Computed values

[r2SCAN with HSE06's shift] 68.1Nb2O5·31.9HfO2 glass (remark: a learned potential made the glass): calculated E_Tauc = 4.23 eV
[r2SCAN with HSE06's shift] amorphous Sb28Si20Te30Se22 (remark: a learned potential made the glass; this method failed a lab check: Tauc gap, between like materials): calculated E_Tauc = 0.951 eV
[r2SCAN with HSE06's shift] amorphous Sn70Ga18Hf12 oxide (remark: a learned potential made the glass): calculated E_Tauc = 2.66 eV, index of refraction at 633 nm = 2.062
[r2SCAN with HSE06's shift] Si0.76Sr0.24O0.621N0.759 glass (remark: a learned potential made the glass): calculated E_Tauc = 4.69 eV, index of refraction at 633 nm = 1.807
[r2SCAN with HSE06's shift] (In2O3)0.739(WO3)0.261 glass (remark: a learned potential made the glass): calculated E_Tauc = 3.03 eV, index of refraction at 633 nm = 2.119
[r2SCAN with HSE06's shift] 37.9Ta2O5·62.1SiO2 glass (remark: a learned potential made the glass): calculated E_Tauc = 5.02 eV, index of refraction at 633 nm = 1.799
[r2SCAN with HSE06's shift] 69HfO2·31ZnO glass (remark: a learned potential made the glass): calculated E_Tauc = 4.98 eV, index of refraction at 633 nm = 2.063
[r2SCAN with HSE06's shift] 75TiO2·25La2O3 glass (remark: a learned potential made the glass): calculated E_Tauc = 4.44 eV, index of refraction at 633 nm = 2.198
[r2SCAN with HSE06's shift] 24.2Al2O3·31.1BaO·24.8ZrO2·19.9SiO2 glass (remark: a learned potential made the glass): calculated E_Tauc = 5.59 eV, index of refraction at 633 nm = 1.764
[r2SCAN with HSE06's shift] 37.9Bi2O3·62.1TeO2 glass (remark: a learned potential made the glass): calculated E_Tauc = 3.44 eV, index of refraction at 633 nm = 2.289
[r2SCAN with HSE06's shift] 44.6SiO2·20.5Y2O3·34.9HfO2 glass (remark: a learned potential made the glass): calculated E_Tauc = 5.94 eV, index of refraction at 633 nm = 1.831
[r2SCAN with HSE06's shift] 45.8Al2O3·47.3HfO2·6.9Ta2O5 glass (remark: a learned potential made the glass): calculated E_Tauc = 5.20 eV, index of refraction at 633 nm = 1.876